First-principles data

SnH₃Br [Cmc2₁] by HSEsol => calculated minimum direct energy gap 5.070 eV, m_h* (harmonic average over directions) 1.270 m0
K₂SrCd₂Te₄ [C2/m] by PET-OMat-S (machine-learned potential) => formation energy per atom -1.0 eV/atom
FeCoPd₄Ni₁₀ [C2/m], uniaxial [010] strain of +1% by BEEF-vdW => DOS near E_F (about ±0.4 eV) 1.230 states/eV per atom, degree of spin polarisation around E_F -57.90 %, maximum site-projected spin moment 2.752 Bohr magnetons
K₃Li₂Nb₅O₁₅ [P4/mbm], +1.5% biaxial strain parallel to (110) by GGA-PBEsol => m_h* (harmonic average over directions) 1.985 m0, strain energy 6.541 meV per atom, average of the two in-plane principal stresses (tension taken as positive) 5.370 GPa
C₁₂H₈AuN₅O₃ [C2] by GGA-PBEsol => m_h* (harmonic average over directions) 6.329 m0
Zn2Cd2S2SeTe [Aem2] by LAK => electron effective mass m* 0.16 m0
NOClF₄ [I4cm], pressurized to 1 GPa by DD-PBE0 => calculated minimum direct energy gap 5.054 eV
Sn₅S₂Se₂Te [R3m], +0.8% biaxial strain parallel to (101̄0) by HSE => calculated minimum direct energy gap 0.289 eV, strain energy 0.575 meV per atom, average of the two in-plane principal stresses (tension taken as positive) 0.430 GPa
Sr2ZrAu3Sb4 [P-4m2] by optPBE-vdW => average volume per atom 27 A^3/atom
TiCoBi [F4̄3m] by PET-OMat-S (machine-learned potential) => VRH shear modulus G 58.57 GPa, VRH Young's modulus 152.1 GPa, stiffness matrix element C11 231.8 GPa, stiffness matrix element C12 72.93 GPa, stiffness matrix element C44 47.68 GPa, Voigt-Reuss-Hill Poisson ratio ν_VRH 0.299
ScAgNiGa [P-6m2] by HSE (remark: doubtful: it includes the strain energy of another functional's geometry) => formation energy per atom -0.4 eV/atom
Mg2Pb2P3As [C2] by LDA => average volume per atom 26 A^3/atom
HgN₆ [P2₁/c] by r2SCAN+D3(BJ) => calculated E_gap 2.7 eV
AuPd2CuSn2 [P3m1], +1% uniaxial strain along [1-100] by GAM => average volume per atom 18 A^3/atom
Mg3ZnSe2Te2 [Pmm2] by r²SCAN => incompressibility 46 GPa
AlGaS₂Te [Pmm2], strained +1.5% in shear between [100] and [001] by r2SCAN+rVV10 (remark: doubtful) => electron effective mass m* 0.54 m0
YSc₂AlN₄ [Cm] by GGA-PBEsol => incompressibility 184 GPa
Zr4PbC2Se [P-6m2] by r²SCAN => stiffness matrix element C33 253.7 GPa, stiffness matrix element C44 91.35 GPa, Voigt-Reuss-Hill Poisson ratio ν_VRH 0.233, aggregate compressional wave velocity V_P 5.683 km/s, transverse wave speed c_T in a polycrystalline solid 3.352 km/s, Debye temperature from elastic constants 425.1 K
CuIn₄ScO₈ [F4̄3m] by MACE-MPA-0 (machine-learned potential) => lowest optical phonon frequency at Γ (imaginary shown as negative) 68.64 cm^-1
Pd₅Pt [P6̄2m] by MS-PBEl => average volume per atom 15 A^3/atom
Ti₃Ge [Pm3̄n] by GGA-PBEsol (remark: without LO-TO splitting) => maximum zone-center phonon frequency (no LO-TO splitting) 337 cm^-1
Sc₄AuNi₂Zn [R3̄m] by r2SCAN-L => DOS near E_F (about ±0.2 eV) 0.758 states/eV per atom
Ti₂CoSi₂ [P4/mbm] by SevenNet-0 (machine-learned potential) => VRH shear modulus G 66.08 GPa, VRH Young's modulus 174.6 GPa, stiffness matrix element C11 239.9 GPa, stiffness matrix element C12 146.2 GPa, stiffness matrix element C13 121.2 GPa, stiffness matrix element C33 216.4 GPa
CrZn [P4/mmm] by GGA-PBEsol (remark: not the ground state; doubtful) => DOS near E_F (about ±0.2 eV) 0.740 states/eV per atom, mean Fermi velocity ⟨v_F⟩ 3.476 10⁵ m/s